Calculations on HgZnSe2 (Pna21) (temperature: 300) with Boltzmann equation in r2SCAN yield a mean lattice thermal conductivity at 300 K by the Boltzmann equation in r2SCAN of 0.80 W/(m K), a lattice thermal conductivity in its worst direction at 300 K by the Boltzmann equation in r2SCAN of 0.75 W/(m K), a ratio of the best direction's lattice thermal conductivity to the worst's at 300 K by the Boltzmann equation in r2SCAN of 1.15, a mean width of the phonons, as a share of their frequency, at 300 K by the Boltzmann equation in r2SCAN of 5.20 % and a share of the lattice thermal conductivity that is tunnelling between modes at 300 K by the Boltzmann equation in r2SCAN of 14.00 %.

With Boltzmann equation in r2SCAN, we obtain for ScSe2 (C2/m) (temperature: 300) a mean lattice thermal conductivity at 300 K by the Boltzmann equation in r2SCAN of 5.77 W/(m K), a lattice thermal conductivity in r2SCAN at 300 K in the worst direction of 2.80 W/(m K), a ratio of the lattice thermal conductivity in r2SCAN at 300 K in the best direction to that in the worst of 2.7, a mean width of the phonons, as a share of their frequency, in r2SCAN at 300 K of 1.6 % and a share of the lattice thermal conductivity that is tunnelling between modes at 300 K by the Boltzmann equation in r2SCAN of 2.21 %.

With Boltzmann equation in r2SCAN+rVV10, we obtain for Mg2AlSbN4 (I-4) (temperature: 300) a mean lattice thermal conductivity at 300 K by the Boltzmann equation in r2SCAN of 54.15 W/(m K), a lattice thermal conductivity in r2SCAN with dispersion forces at 300 K in the worst direction of 53.5 W/(m K), a ratio of the best direction's lattice thermal conductivity to the worst's at 300 K by the Boltzmann equation in r2SCAN of 1.03, a mean width of the phonons, as a share of their frequency, at 300 K by the Boltzmann equation in r2SCAN of 0.34 % and a share of the lattice thermal conductivity that is tunnelling between modes at 300 K by the Boltzmann equation in r2SCAN of 0.17 %.

Calculations on SiC (carborundum) (R-3m) (temperature: 300, grain: 20) with Boltzmann equation in r2SCAN yield a mean lattice thermal conductivity at 300 K by the Boltzmann equation in r2SCAN of 321.42 W/(m K), a lattice thermal conductivity in its worst direction at 300 K by the Boltzmann equation in r2SCAN of 232.62 W/(m K), a ratio of the best direction's lattice thermal conductivity to the worst's at 300 K by the Boltzmann equation in r2SCAN of 1.57, a mean width of the phonons, as a share of their frequency, at 300 K by the Boltzmann equation in r2SCAN of 0.14 %, a share of the lattice thermal conductivity that is tunnelling between modes at 300 K by the Boltzmann equation in r2SCAN of 0.75 % and a mean lattice thermal conductivity in r2SCAN at 300 K in grains of 20 nm of 30.0 W/(m K). Experiment gives SiC (4H, P63mc) a thermal conductivity of 4.9 W/(cm K), or 490 W/(m K) (300 K).

Calculations on Y3Au3Sb4 (I-43d) (temperature: 300) with Boltzmann equation in r2SCAN+rVV10 yield a mean lattice thermal conductivity at 300 K by the Boltzmann equation in r2SCAN of 1.57 W/(m K), a lattice thermal conductivity in its worst direction at 300 K by the Boltzmann equation in r2SCAN of 1.57 W/(m K), a ratio of the best direction's lattice thermal conductivity to the worst's at 300 K by the Boltzmann equation in r2SCAN of 1.00, a mean width of the phonons, as a share of their frequency, at 300 K by the Boltzmann equation in r2SCAN of 1.60 % and a share of the lattice thermal conductivity that is tunnelling between modes at 300 K by the Boltzmann equation in r2SCAN of 9.00 %.

With Boltzmann equation in r2SCAN+rVV10, we obtain for LiZr2Rh2CuPbSn (R3m) (temperature: 300) a mean lattice thermal conductivity at 300 K by the Boltzmann equation in r2SCAN of 1.23 W/(m K), a lattice thermal conductivity in its worst direction at 300 K by the Boltzmann equation in r2SCAN of 1.19 W/(m K), a ratio of the best direction's lattice thermal conductivity to the worst's at 300 K by the Boltzmann equation in r2SCAN of 1.08, a mean width of the phonons, as a share of their frequency, at 300 K by the Boltzmann equation in r2SCAN of 4.81 % and a share of the lattice thermal conductivity that is tunnelling between modes at 300 K by the Boltzmann equation in r2SCAN of 20.95 %.

Calculations on LaSc3Te6 (C2/m) (temperature: 300) with Boltzmann equation in r2SCAN yield a mean lattice thermal conductivity at 300 K by the Boltzmann equation in r2SCAN of 2.70 W/(m K), a lattice thermal conductivity in its worst direction at 300 K by the Boltzmann equation in r2SCAN of 2.04 W/(m K), a ratio of the best direction's lattice thermal conductivity to the worst's at 300 K by the Boltzmann equation in r2SCAN of 1.62, a mean width of the phonons, as a share of their frequency, at 300 K by the Boltzmann equation in r2SCAN of 1.80 % and a share of the lattice thermal conductivity that is tunnelling between modes at 300 K by the Boltzmann equation in r2SCAN of 5.00 %.

With Boltzmann equation in r2SCAN, we obtain for AgGaSnSiP4 (I-4) (temperature: 300, grain: 50) a mean lattice thermal conductivity at 300 K by the Boltzmann equation in r2SCAN of 14.95 W/(m K), a lattice thermal conductivity in its worst direction at 300 K by the Boltzmann equation in r2SCAN of 14.17 W/(m K), a ratio of the best direction's lattice thermal conductivity to the worst's at 300 K by the Boltzmann equation in r2SCAN of 1.08, a mean width of the phonons, as a share of their frequency, at 300 K by the Boltzmann equation in r2SCAN of 0.82 %, a share of the lattice thermal conductivity that is tunnelling between modes at 300 K by the Boltzmann equation in r2SCAN of 0.37 % and a mean lattice thermal conductivity in r2SCAN at 300 K in grains of 50 nm of 3.3 W/(m K).

With Boltzmann equation in r2SCAN, we obtain for ordered inverse spinel magnesium gallium oxide (P4_122) (temperature: 300) a mean lattice thermal conductivity at 300 K by the Boltzmann equation in r2SCAN of 28.10 W/(m K), a lattice thermal conductivity in r2SCAN at 300 K in the worst direction of 27.3 W/(m K), a ratio of the best direction's lattice thermal conductivity to the worst's at 300 K by the Boltzmann equation in r2SCAN of 1.08, a mean width of the phonons, as a share of their frequency, at 300 K by the Boltzmann equation in r2SCAN of 0.96 % and a share of the lattice thermal conductivity that is tunnelling between modes at 300 K by the Boltzmann equation in r2SCAN of 1.87 %. In the lab, MgGa2O4 (spinel, Fd-3m) shows a thermal conductivity of 16.26 W/(m K) (single crystal, 298 K).

With Boltzmann equation in r2SCAN, we obtain for wulfenite (PbMoO4) (I41/a) (temperature: 300) a mean lattice thermal conductivity at 300 K by the Boltzmann equation in r2SCAN of 1.31 W/(m K), a lattice thermal conductivity in its worst direction at 300 K by the Boltzmann equation in r2SCAN of 1.22 W/(m K), a ratio of the best direction's lattice thermal conductivity to the worst's at 300 K by the Boltzmann equation in r2SCAN of 1.10, a mean width of the phonons, as a share of their frequency, at 300 K by the Boltzmann equation in r2SCAN of 4.75 % and a share of the lattice thermal conductivity that is tunnelling between modes at 300 K by the Boltzmann equation in r2SCAN of 25.46 %. As measured, it has a thermal conductivity of 1.5 W/(m K) (scheelite, single crystal, 298 K).

With Boltzmann equation in r2SCAN, we obtain for Ag2NiGa2Te5 (C2) (temperature: 300) (remark: without scattering by electrons or spins) a mean lattice thermal conductivity at 300 K by the Boltzmann equation in r2SCAN of 1.34 W/(m K), a lattice thermal conductivity in its worst direction at 300 K by the Boltzmann equation in r2SCAN of 1.15 W/(m K) and a ratio of the best direction's lattice thermal conductivity to the worst's at 300 K by the Boltzmann equation in r2SCAN of 1.48.

With Boltzmann equation in r2SCAN, we obtain for AlSnPO6 (P312) (temperature: 300, grain: 20) a mean lattice thermal conductivity at 300 K by the Boltzmann equation in r2SCAN of 29.77 W/(m K), a lattice thermal conductivity in its worst direction at 300 K by the Boltzmann equation in r2SCAN of 29.59 W/(m K), a ratio of the best direction's lattice thermal conductivity to the worst's at 300 K by the Boltzmann equation in r2SCAN of 1.01, a mean width of the phonons, as a share of their frequency, at 300 K by the Boltzmann equation in r2SCAN of 0.63 %, a share of the lattice thermal conductivity that is tunnelling between modes at 300 K by the Boltzmann equation in r2SCAN of 0.85 % and a mean lattice thermal conductivity in r2SCAN at 300 K in grains of 20 nm of 8.2 W/(m K).